Computed values

H_i in a-Ga2O3 (mean over sites) was studied in DD-PBE0 (remark: a learned potential made the glass; not checked against measurements), where its charge transition level ε(+1/-1) below the CBM with the -1 state restricted to the hydride equals 0.37 eV.
Within DFT (r2SCAN), H_i in a-SnO2 (mean over sites) (remark: a learned potential made the glass; not checked against measurements; the RPA puts such levels lower in energy; some of its traps are shallow in r2SCAN, and may ionise in a larger cell) is found to have a trap depth E_c − E_t (+/−) of -0.96 eV and a (+1/-1) charge transition level below the conduction band minimum, after any downhill hop in each charge state of -0.97 eV.
Within hybrid DFT (HSE06), free-standing monolayer h-BN hosting Cd at one B site beside one missing N atom (remark: the electrons may not be bound; the conduction band edge is a weakly bound state; such values missed their lab check) is found to have a trap depth E_c − E_t (−/2−) of -0.91 eV.
self-trapped holes (a peroxide at charge +2) in amorphous Ga-Zn oxide (Ga:Zn = 5:1) (mean over sites at the top of the valence band) was studied in DFT (r2SCAN) (remark: a learned potential made the glass; not checked against measurements, and a related check on crystals missed), where its trap depth E_c − E_t (2+/0) equals 2.31 eV and its trap level E_t − E_v (2+/0) equals -0.10 eV.
oxygen vacancy (V_O) in amorphous indium germanium oxide with In:Ge = 5:1 (mean over sites) was studied in HSE06 (relaxed in HSE06) (remark: a learned potential made the glass; not checked against measurements; the RPA puts such levels lower in energy; some of its traps are shallow in r2SCAN, and may ionise in a larger cell; leaves out sites that trap nothing; at some sites another trap is over 1 eV lower), where its trap depth E_c − E_t (2+/0) equals -0.37 eV, its (+2/0) charge transition level below the conduction band minimum, after any downhill hop in each charge state equals -0.50 eV and its thermodynamic +2/0 transition level measured down from the CBM, both charges on a single site equals -0.23 eV.
O_i in amorphous InGaZnO4 with a low mass density of 5.53 g/cm³ (at a site where it rests at charge 0 as a peroxide ion, with O bonded to Ga at 1.87 Å, Zn at 1.95 Å, and O bonded to Zn at 1.96 Å, Zn at 2.19 Å) was studied in hybrid DFT (HSE06) (remark: a learned potential made the glass; not checked against measurements, and a related check on crystals missed; a single hole may be bound too weakly; one site in one model; includes a lasting rearrangement of the glass), where its trap depth E_c − E_t (0/−) equals 1.52 eV and its trap level E_t − E_v (0/−) equals 1.09 eV.
Within DD-RSH-CAM, Fe on Mo's site in 2H-MoS2 (P63/mmc) (remark: less sure for a partly filled d or f shell; this method missed its lab check) is found to have a trap depth E_c − E_t (−/2−) of 0.36 eV.
the Cl-for-O substitution in amorphous In-Zn oxide with 1 In to every 5 Zn (mean over sites) was studied in DD-PBE0 (remark: a learned potential made the glass; not checked against measurements; some sites trap no further electrons; some of its traps are shallow in r2SCAN, and may ionise in a larger cell), where its trap depth E_c − E_t (+/−) equals -0.87 eV.